compound  symmetry  method  result
Ga<sub>4</sub>P<sub>2</sub>AsSb  P-4m2  GFN1-xTB (tight binding)  shear modulus (Hill average) 29.22 GPa; Young's modulus (Hill average) 75.91 GPa; elastic constant C11 105.2 GPa; elastic constant C12 35.65 GPa; elastic constant C13 48.23 GPa; elastic constant C33 92.14 GPa
HfSiS4  I41/amd  MACE-MPA-0 (machine-learned potential)  shear modulus (Hill average) 30.10 GPa; Young's modulus (Hill average) 80.27 GPa; elastic constant C11 112.5 GPa; elastic constant C12 37.75 GPa; elastic constant C13 71.81 GPa; elastic constant C33 182.2 GPa
Sr2Ca2Mg2As3P  Cm  PET-OMat-S+D3(BJ) (machine-learned potential)  shear modulus (Hill average) 32.85 GPa; Young's modulus (Hill average) 79.83 GPa; highest zone-centre vibration of the computed cell 308.1 cm⁻¹; energy of mixing from SrCaMgP2 and SrCaMgAs2 in the Cmc21 structure 0.823 meV/atom; Poisson's ratio (Hill average) 0.215; longitudinal speed of sound in a polycrystal 4.946 km/s
AgAl<sub>2</sub>AsTe<sub>2</sub>  I-4m2  DFT-PBEsol  shear modulus (Hill average) 20.93 GPa; Young's modulus (Hill average) 55.90 GPa; elastic constant C11 91.55 GPa; elastic constant C12 30.08 GPa; elastic constant C13 46.73 GPa
Ti<sub>4</sub>N  Pm-3m  PET-OMat-S (machine-learned potential)  shear modulus (Hill average) 80.71 GPa; Young's modulus (Hill average) 205.8 GPa; elastic constant C11 250.7 GPa; elastic constant C12 103.1 GPa; elastic constant C44 85.70 GPa; Poisson's ratio (Hill average) 0.275
In<sub>2</sub>Sc<sub>2</sub>Se<sub>5</sub>S  Cm  rVV10  shear modulus (Hill average) 16.45 GPa; Young's modulus (Hill average) 42.94 GPa; Poisson's ratio (Hill average) 0.305; hole mass (harmonic mean over directions) 0.373 m_e
CaBaOS  P6<sub>3</sub>mc  DFT-PBEsol  shear modulus (Hill average) 18.91 GPa; Young's modulus (Hill average) 50.66 GPa; elastic constant C11 77.26 GPa; elastic constant C12 41.13 GPa; elastic constant C13 43.23 GPa
Ba<sub>3</sub>BrCl<sub>5</sub>  Amm2  DFT-PBEsol  shear modulus (Hill average) 11.81 GPa; Young's modulus (Hill average) 31.43 GPa; highest zone-centre vibration of the computed cell 208.7 cm⁻¹; energy of mixing from BaBr2 and BaCl2 in the P-62m structure 17.99 meV/atom; Poisson's ratio (Hill average) 0.331; longitudinal speed of sound in a polycrystal 3.319 km/s
WTi<sub>2</sub>HfN<sub>4</sub>  Pmm2  SevenNet-0 (machine-learned potential)  shear modulus (Hill average) 113.8 GPa; Young's modulus (Hill average) 302.9 GPa; Poisson's ratio (Hill average) 0.331; longitudinal speed of sound in a polycrystal 6.576 km/s; transverse speed of sound in a polycrystal 3.306 km/s; elastic Debye temperature 508.1 K
SnInLaCa  F-43m  PET-OMat-S (machine-learned potential)  shear modulus (Hill average) 10.12 GPa; Young's modulus (Hill average) 28.14 GPa; elastic constant C11 43.49 GPa; elastic constant C12 42.53 GPa; elastic constant C44 31.45 GPa; Poisson's ratio (Hill average) 0.391
InAgPt<sub>2</sub>  P4/mmm  PET-OMat-S (machine-learned potential)  shear modulus (Hill average) 55.14 GPa; Young's modulus (Hill average) 147.4 GPa; elastic constant C11 213.2 GPa; elastic constant C12 108.7 GPa; elastic constant C13 126.0 GPa; elastic constant C33 210.2 GPa
In5Al3Sb8  Cm  DFT-PBEsol  shear modulus (Hill average) 23.60 GPa; Young's modulus (Hill average) 60.53 GPa; Poisson's ratio (Hill average) 0.283; Vickers hardness (empirical estimate) 3.563 GPa; longitudinal speed of sound in a polycrystal 3.865 km/s
Rb<sub>6</sub>OTe<sub>2</sub>  Fm-3m  MACE-MPA-0 (machine-learned potential)  shear modulus (Hill average) 7.87 GPa; Young's modulus (Hill average) 19.18 GPa; elastic constant C11 23.82 GPa; elastic constant C12 5.10 GPa; elastic constant C44 7.01 GPa; Poisson's ratio (Hill average) 0.218
SrSi<sub>2</sub>  P4<sub>3</sub>32  DFT-r2SCAN  shear modulus (Hill average) 35.30 GPa; Young's modulus (Hill average) 89.38 GPa; elastic constant C11 91.08 GPa; elastic constant C12 49.93 GPa; elastic constant C44 50.68 GPa; highest zone-centre vibration of the computed cell 410.3 cm⁻¹
Cu<sub>3</sub>CoNiTa  R3m  MACE-MPA-0 (machine-learned potential)  shear modulus (Hill average) 79.05 GPa; Young's modulus (Hill average) 208.9 GPa; highest zone-centre vibration of the computed cell 379.6 cm⁻¹; energy of mixing from TaNiCu4 and TaNiCo4 in the F-43m structure 32.16 meV/atom; Poisson's ratio (Hill average) 0.321; longitudinal speed of sound in a polycrystal 5.239 km/s
K2SrMg2S4  C2/m  MACE-MPA-0 (machine-learned potential)  shear modulus (Hill average) 11.75 GPa; Young's modulus (Hill average) 29.87 GPa; Poisson's ratio (Hill average) 0.272; longitudinal speed of sound in a polycrystal 4.074 km/s; transverse speed of sound in a polycrystal 2.281 km/s; elastic Debye temperature 248.9 K